Task: estimate the HSE12 result for Nb₂VCN₂ in Pm.
Answer: density of states within about 0.4 eV of the Fermi energy 0.313 states/eV per atom

Q: What does MS-PBEl give for a Ga₂BAs₃(100) slab in I4̄m2 (7.5-Å-thick slab) (remark: doubtful: it includes the strain energy of another functional's geometry)?
A: The surface formation energy is 0.60 J/m².

Task: estimate the PET-OMat-S (machine-learned potential) result for Mg₁₂CSe₁₁ in Cc (dopant pair: middle).
Answer: pair interaction energy (negative = attractive) 0.587 eV

Q: What does vdW-DF2 give for Hf substituting for Sc in ScCu5Sn2 in P4/mmm (1 in 4) (remark: doubtful: it includes the strain energy of another functional's geometry)?
A: The ΔE_sub is 0.80 eV.

Q: What does PBEsol give for a K₂CdO₂(010) slab in Pbcn (6.1-Å-thick slab) (remark: doubtful: the cells may differ in a second way, such as a distortion that only some of them made, so their differences needn't come from the stated change)?
A: The theoretical minimum vertical band gap is 0.713 eV.

Task: estimate the r2SCAN result for a CrAg₈(001) slab in I4/mmm (4.1-Å-thick slab) (remark: doubtful).
Answer: E_vac − EF 4.30 eV

Q: What does HSE12 give for a KAuC₂(110) slab in P4/mmm (14.9-Å-thick slab) (remark: doubtful: it includes the strain energy of another functional's geometry)?
A: The surface formation energy is 0.14 J/m².

Task: estimate the PBEsol result for a TiVGe(100) slab in P4/nmm (10.6-Å-thick slab).
Answer: E_vac − EF 4.16 eV

Q: What does HSE06 give for a Fr₃OI(101̄0) slab in P6₃/mmc (21.1-Å-thick slab)?
A: The theoretical VBM–CBM gap is 2.37 eV.

Q: What does r²SCAN+D3(BJ) give for a sheet of AsSeCl in P2₁/m (N = 2 layers)?
A: The electron affinity χ is 4.94 eV.

Q: What does r2SCAN give for InFeIr₂O₇ in Imma (remark: not the ground state; doubtful)?
A: The enthalpy of formation is -1.19 eV per atom.

Q: What does LDA give for a (001) film of WAl (~11 Å thick, outermost Al replaced by Ni) (remark: doubtful)?
A: The density of states within about 0.2 eV of the Fermi energy is 0.747 states/eV per atom.

Task: estimate the r²SCAN+D3(BJ) result for the point defect Zr_Hf (site 1 of 3) in Hf₅C₄N in C2/m (substituted fraction x = 1/15).
Answer: ΔE_sub 0.13 eV

Q: What does PBEsol give for a sheet of Re₂SSeTe₂ (remark: doubtful: the cell isn't fully relaxed)?
A: The ionization energy is 4.93 eV.

Task: estimate the r2SCAN result for a Ba₃Pd₂Cu₂(010) slab in C2/m (10.9-Å-thick slab).
Answer: mean nearest-neighbour distance 2.799 Å, film thickness (nucleus to nucleus) 9.271 Å and shortest nearest-neighbor distance 2.423 Å

Task: estimate the r2SCAN result for the neutral point defect V_Au in PdAu₂Ag₅ in Pbam (32-atom supercell, referenced to the pure elements).
Answer: E_form 1.12 eV

Q: What does MEAM (force field) give for a TiNi₄Al₅(110) slab in P4/mmm (4.0-Å-thick slab)?
A: The surface formation energy is 1.58 J/m².

Q: What does vdW-DF2 give for the (311) surface plane of purple plague (AuAl₂) (9.1-Å-thick slab)?
A: The E_vac − EF is 4.83 eV.

Task: estimate the PBEsol result for the neutral point defect V_B in BaBiBO₄ in P1̄ (supercell of 28 atoms).
Answer: total spin magnetic moment of the cell 1 μ_B and largest atomic spin magnetic moment 0.486 μ_B

Q: What does HISS give for Ti4VMo in Amm2?
A: The mean atomic volume is 16.2 A^3/atom.

Task: estimate the r2SCAN result for Bi substituting for Mg in MgC2 in P42/mnm (1 in 16).
Answer: ΔE_sub 5.29 eV

Q: What does LDA give for Ta2NbW4 in Cm?
A: The density of states within about 0.4 eV of the Fermi energy is 0.652 states/eV per atom.

Task: estimate the r2SCAN result for the (11-20) surface of Ga3AlPAs3 in P3m1 (7.9 Å film).
Answer: electron affinity χ 3.78 eV

Task: estimate the r2SCAN result for the (100) surface of Na2CN2 in C2/m (14.2 Å film).
Answer: surface formation energy 0.68 J/m²

Task: estimate the PBEsol result for Pd₃Cu₃Sn₂ in Pmmm.
Answer: cell parameter a 3.933 Å, b-axis length 3.840 Å, length of lattice vector c 7.820 Å, ρ 10.51 g/cm^3, mean nearest-neighbour distance 2.711 Å and mean nearest-neighbour (NN) distance of palladium for a coordination number of 12 2.763 Å

Task: estimate the r²SCAN+rVV10 result for Pt2Ag5 in C2/m (remark: doubtful: it includes the strain energy of another functional's geometry).
Answer: enthalpy of formation -0.01 eV per atom

Task: estimate the LDA result for a SnGe₄Si(100) slab in I4̄m2 (hydrogen-terminated film, 8.2 Å thick).
Answer: electron affinity χ 3.81 eV

Task: estimate the SG4 result for an Ag₂V₃S₆Te(101̄0) slab in P6̄2m (9.4-Å-thick slab).
Answer: E_vac − EF 4.51 eV

Q: What does SevenNet-0 (machine-learned potential) give for Y2Sb4O8BrCl in I4/mmm?
A: The mean atomic volume is 16.4 A^3/atom.

Q: What does r²SCAN+D3(BJ) give for the point defect Al_Sn in HfTaSnSe₆ in P3m1 (substituted fraction x = 1/4)?
A: The cell parameter a is 3.665 Å, the length of lattice vector c is 18.56 Å, the mean distance between the dopant and its 6 nearest neighbours is 2.561 Å and the relative variation of the volume per atom is -1.849 %.

Task: estimate the HSE12 result for a ScTiAg₄(110) slab in P4/mmm (9.7-Å-thick slab).
Answer: net magnetic moment μ 0.30 μB per atom

Q: What does N12-SX give for a CsAlSe₂(110) slab in Ama2 (11.0-Å-thick slab) (remark: doubtful: the cells may differ in a second way, such as a distortion that only some of them made, so their differences needn't come from the stated change)?
A: The ionization energy is 5.57 eV.